DFT results

r²SCAN+rVV10 gives In₄S₃ [Pnnm] a formation energy of -0.58 eV atom⁻¹.

r²SCAN predicts that Mn₃Fe₄Co₈Ge [Pm-3m] has a net spin moment of 2.06 μB per atom.

Meep, on r²SCAN predicts that Y3Pt3InSb2 [Imm2] has a WGP ER (λ = 365 nm) of 26.9 dB and a TM transmittance of the wire-grid polarizer at 365 nm of 66 %.

r²SCAN gives MgAl₃SiP₅ [P2₁] (remark: without LO-TO splitting) a highest Γ-point phonon frequency of 498 cm⁻¹.

r²SCAN+rVV10 gives Li₃Zr₄Pt₄In₃Sn [R3m] a density of 10.05 g/cc, a formation energy ΔEcp relative to the most competing phases of 9 meV/atom and a cohesive energy of 5.23 eV atom⁻¹.

r²SCAN+rVV10, from the optical spectrum gives Bi₂Hg₄TaO₃F₇ [Pc] (wavelength: 633, thickness: 10) a Drude plasma frequency of 3.72 eV.

Boltzmann equation in r²SCAN+rVV10 gives Sr10Au5Bi2Sb3 [I4/mmm] (temperature: 300) a mean ratio of phonon line width to phonon frequency at 300 K (DFT-BTE, r2SCAN) of 11.43 %.

r²SCAN gives BaLa2O4 [Pnma] (temperature: 300) a lattice thermal conductivity along [001] at 300 K obtained by solving the BTE with r2SCAN force constants of 1.34 W/(m K).

GGA-PBEsol predicts that La₂AlI₃ [P-3m1] has an atomic volume of 36.2 A^3/atom.

G0W0 from r²SCAN predicts that Ga₅Sb₂ [R-3m] (start: r²SCAN) has a G0W0 quasiparticle lifetime of electrons 2 eV above the Fermi level of 8.6 fs, an inelastic mean free path (IMFP) of 2 eV electrons from G₀W₀ of 9.8 nm, a hot-hole lifetime at 2 eV (G0W0) of 6.2 fs, a hole λ_inel (2 eV, G₀W₀) of 5.9 nm and an inelastic mean free path (IMFP) of 5 eV electrons from G₀W₀ of 3.0 nm.

r²SCAN gives BaMg(TeO3)2 [R-3] a K0 of 61 GPa.

r²SCAN+rVV10 predicts that the (11-20) 3R-MoTe₂ surface has a γ_surf of 0.87 J/m2.

r²SCAN gives Ag₂HgGeSe₃S [Cm] (carriers: holes, per-atom: 0.05) a r2SCAN superconducting transition temperature at a doping of 0.05 holes per atom of 0.7 K, a r2SCAN-based critical temperature for superconductivity in anisotropic theory under p-type doping of 0.05 holes per atom of 0.8 K, an e-ph coupling parameter for 0.05 doped holes per atom using the r²SCAN functional of 0.52 and an ω_log (r2SCAN, 0.05 holes/atom) of 5.1 meV.

r²SCAN gives Se₈S [C2] a formation energy of 0.01 eV atom⁻¹.

r²SCAN+rVV10 predicts that Hg₂GaTe₃I [Pmn2₁] has a density of 6.72 g/cc, a formation energy ΔEcp relative to the most competing phases of 36 meV/atom and a cohesive energy of 2.21 eV atom⁻¹.

r²SCAN predicts that the (10-10) 2H-BaNiO₃ surface [P6₃/mmc] (NSP calculation) has a γ_surf of 0.69 J/m2.

r²SCAN predicts that LiAl₃GeSb₂ [P3m1] has an atomic volume of 24.4 A^3/atom.

r²SCAN+U predicts that RhWO₄ [Cmmm] has a modulus of elasticity in shear of 110 GPa and an E of 289 GPa.

GGA-PBEsol predicts that HgP₂ [Pna2₁] (temperature: 300) has a maximum directional κ_lat at T = 300 K from the phonon BTE with PBEsol force constants of 3.53 W/(m K), an orientation-averaged κph at 300 K with all elements monoisotopic, from PBEsol Boltzmann transport of 3.00 W/(m K), a PBEsol-BTE ratio of four-phonon to total scattering for heat-transporting modes at T = 300 K of 15.1 %, a PBEsol BTE phonon MFP at 50% thermal conductivity accumulation at 300 K of 167.2 nm, a κ_lat (a axis, 300 K, PBEsol BTE) of 3.21 W/(m K) and a BTE-calculated LTC parallel to the b axis at 300 K using the PBEsol functional of 2.21 W/(m K).

r²SCAN+rVV10 gives NaInTe₂ [I4/mcm] a min ω_opt(Γ) of 48 cm⁻¹ and a max. Gamma-point phonon frequency (incl. LO/TO splitting) of 194 cm⁻¹.

r²SCAN gives Zr₂Ru₃SiTe [R3m] a density of 8.77 g/cc and a cohesive energy of 5.89 eV atom⁻¹.

HSE predicts that Li₂Sr₅Ca₁₀Si₄S₁₈ [R-3m] has a calculated band gap of 1.44 eV.

HSE predicts that Y3AlPo6 [Cmc21] has a calculated band gap of 1.37 eV.

r²SCAN+U predicts that beta′-MoO₃ (temperature: 300) has a κph ∥ c (300 K, BTE, r2SCAN with Hubbard U) of 3.09 W/(m K).

r²SCAN gives the (11-20) Ho₅Fe₁₈CoAs₁₂ surface [P-62m] (remark: perhaps lowered by a distortion) a γ_surf of 1.30 J/m2.

r²SCAN predicts that K2Ta2O5 [P42/mmc] has a minimum plasma energy over polarizations of 2.11 eV, a ratio of the second-largest to the largest principal plasma energy of 1, an α_sol (flat surface) of 54 %, a visible light transmission (VLT) at 10 nm film thickness of 94 %, a −ε′/ε″ (633 nm) of 0.00 and a R(633 nm) of 50 %.

Boltzmann equation in PET-MAD, on a structure that the potential relaxed and DFT didn't gives Ga₃AlN₄ [I-42m] (temperature: 300) a mean lattice thermal conductivity κL at 300 K (BTE, machine learning potential) of 119.61 W/(m K), a lattice contribution to the thermal conductivity at 300 K, maximum over all directions (Boltzmann transport, machine-learnt potential) of 121.76 W/(m K), a Boltzmann-transport lattice thermal conductivity κl along the poorest-conducting direction at 300 K from a machine-learned force field of 115.30 W/(m K), a κL anisotropy (max/min) at 300 K from the phonon BTE with an ML potential of 1.06, a mean lattice contribution to the thermal conductivity at 300 K with all elements monoisotopic (Boltzmann equation, machine-learnt potential) of 131.09 W/(m K) and a MLIP-BTE average phonon linewidth normalized by frequency at 300 K of 0.32 %.

GGA-PBEsol predicts that Nb4CN3 [P3m1] has a K0 of 327 GPa.

r²SCAN gives Ti₂CoRu₂IrAl₂ [R3m] a calculated band gap of 0.23 eV.

r²SCAN, at 300 K with vibrations predicts that Na5Nd4Ge4O16F [I-4] has a phonon-corrected volume V at 300 K from the r2SCAN meta-GGA of 13.98 A^3/atom.

r²SCANh predicts that CaCr2O7 [P21] has an atomic volume of 18.9 A^3/atom.

r²SCAN predicts that SiSe₂ [I-4] has a modulus of elasticity in shear of 3 GPa and an E of 7 GPa.